Computed values

BaPd3H6 [No. 146] / r²SCAN / mean atomic volume 12.0 Å3/atom
ordered Ta0.5Nb0.5W3 [No. 123] / r²SCAN / dNN(Nb–W) 2.77 Å / dNN(Ta–W) 2.77 Å / distance between nearest tungsten atoms 2.77 Å
Sr2Au5Ga3 [No. 72] / r²SCAN / dNN(Au–Ga) 2.53 Å / dNN(Sr–Au) 3.19 Å
Ta2V4Si3C3 [No. 15] / r²SCAN / N_5d(EF) of Ta in states/(eV·Ta atom) 0.46 / N_3d(EF) of V in states/(eV·V atom) 1.10 / N_3p(EF) of Si in states/(eV·Si atom) 0.19 / N_2p(EF) of C in states/(eV·C atom) 0.075
Hf3RhCu2Al3 [No. 189] / r²SCAN / R at λ = 450 nm 46 % / R at λ = 550 nm 48 % / R at λ = 633 nm 51 % / R at λ = 650 nm 51 %
HgAsP [No. 8] / r2SCAN+rVV10 / real permittivity ε′ at 633 nm 13 / imaginary permittivity ε″ at 633 nm 10
Mg3Zn2Ga3 [No. 63] / r²SCAN / average Bader charge of Mg 1.56 e / average Bader charge of Zn -0.74 e / average Bader charge of Ga -1.06 e
Mo2O4(SO4) [No. 4] / r2SCAN+U / average Bader charge of Mo 2.69 e / average Bader charge of S 4.16 e / average Bader charge of O -1.19 e
SmMnSi2 [No. 63] / r²SCAN (remark: 4f moments left out) / slope of ln(magnetic moment) vs. ln(volume) 1.46 / bulk modulus of elasticity 88.4 GPa
RbAmSe4 [No. 125] / r2SCAN+rVV10 / electric field gradient Vzz at Rb -3.74 ×10²¹ V/m² / EFG asymmetry (Rb) 0.00 / magnitude of CQ(Rb) 12.1 MHz / highest-frequency Rb NQR line 6.04 MHz / electric field gradient Vzz at Se 51.4 ×10²¹ V/m² / EFG asymmetry (Se) 0.29
TlMnBr3 [No. 62] / r2SCAN+U+rVV10 / b-axis hole mass mh,b 0.93 m₀ / hole effective mass along [100] 2.1 m₀ / hole effective mass along c 2.7 m₀
V2Mo3Cr2 [No. 12] / r²SCAN / elastic modulus c46 6.3 GPa